DFT results

Ni3PdSi4 [P21/m] was studied in r²SCAN, where its total magnetic moment per atom equals 0.00 Bohr magnetons per atom.
PdAl2 [Fm-3m] was studied in MS2, where its total magnetic moment per atom equals 0.00 Bohr magnetons per atom.
Mo1 Nb3 Ru1 [#107] was studied in r2SCAN+rVV10, where its total magnetic moment per atom equals 0.00 Bohr magnetons per atom.
Within r2SCAN+rVV10, As2 Au3 Cs2 Rb1 [#166] is found to have a total magnetic moment per atom of 0.00 Bohr magnetons per atom.
Within r²SCAN, Co1 Nb1 Si1 [#62] is found to have a total magnetic moment per atom of 0.00 Bohr magnetons per atom.
Within r²SCAN, Co1 Li1 Mn1 O4 [#95] is found to have a total magnetic moment per atom of 0.43 Bohr magnetons per atom.
VCrC [P21212] was studied in r²SCAN (remark: the magnetic order is undecided), where its total magnetic moment per atom equals 0.00 Bohr magnetons per atom.
Within r²SCAN, mullite-type Al5O6(BO3) is found to have a total magnetic moment per atom of 0.00 Bohr magnetons per atom.
Within HSEsol, La2 Se5 Sn1 [#55] is found to have a total magnetic moment per atom of 0.00 Bohr magnetons per atom.
Within r²SCAN, calcite-type BaCO3 is found to have a total magnetic moment per atom of 0.00 Bohr magnetons per atom.
Within r²SCAN, O1 Ti1 [#225] is found to have a total magnetic moment per atom of 0.00 Bohr magnetons per atom.
Ag2 Ca1 Cd9 [#141] was studied in r²SCAN, where its total magnetic moment per atom equals 0.00 Bohr magnetons per atom.
Within r²SCAN, Al2 B2 Mn5 [#64] is found to have a total magnetic moment per atom of 0.00 Bohr magnetons per atom.
Within r²SCAN, Ba2 Fe3 La1 O9 [#123] is found to have a total magnetic moment per atom of 0.25 Bohr magnetons per atom.
Within r²SCAN, Bi3 O11 Ru3 [#201] (remark: the magnetic order is undecided) is found to have a total magnetic moment per atom of 0.04 Bohr magnetons per atom.
P2 S6 Ti1 [#43] was studied in r2SCAN+rVV10, where its total magnetic moment per atom equals 0.00 Bohr magnetons per atom.
Ti3Tl [I4/mmm] was studied in r²SCAN, where its total magnetic moment per atom equals 0.00 Bohr magnetons per atom.
As2 Sr1 Zn2 [#164] was studied in r²SCAN, where its total magnetic moment per atom equals 0.00 Bohr magnetons per atom.
Within r²SCAN, CaTiN2 [I41/amd] is found to have a total magnetic moment per atom of 0.00 Bohr magnetons per atom.
Within r2SCAN+rVV10, As1 Ba2 Cl1 [#166] is found to have a total magnetic moment per atom of 0.00 Bohr magnetons per atom.
Ca2 Ge1 Pt2 [#43] was studied in r²SCAN, where its total magnetic moment per atom equals 0.00 Bohr magnetons per atom.
CuPt-type In0.5Ga0.5P was studied in r2SCAN+rVV10, where its total magnetic moment per atom equals 0.00 Bohr magnetons per atom.
As1 Cu1 Te1 [#60] was studied in r²SCAN, where its total magnetic moment per atom equals 0.00 Bohr magnetons per atom.
Within r²SCAN, beta-Ti3Au [#223] is found to have a total magnetic moment per atom of 0.00 Bohr magnetons per atom.
Within r²SCAN, orthorhombic Mn2B [#70] is found to have a total magnetic moment per atom of 0.00 Bohr magnetons per atom.
Within r²SCAN, Ba3Ta4O12 [Im-3m] is found to have a total magnetic moment per atom of 0.00 Bohr magnetons per atom.
Pd1 Se1 [#135] was studied in r²SCAN, where its total magnetic moment per atom equals 0.00 Bohr magnetons per atom.
Lu3 Y1 [#194] was studied in r²SCAN, where its total magnetic moment per atom equals 0.61 Bohr magnetons per atom.
Al1 O4 Sb1 [#65] was studied in r²SCAN, where its total magnetic moment per atom equals 0.00 Bohr magnetons per atom.
Cr3 K1 O8 [#12] was studied in HSE, where its total magnetic moment per atom equals 0.00 Bohr magnetons per atom.
Cu1 Mn2 O9 Sr4 [#1] was studied in r2SCAN+U+rVV10 (remark: the magnetic order is undecided), where its total magnetic moment per atom equals 0.06 Bohr magnetons per atom.
Within r²SCAN, Ge1 Si2 Ti5 [#63] is found to have a total magnetic moment per atom of 0.00 Bohr magnetons per atom.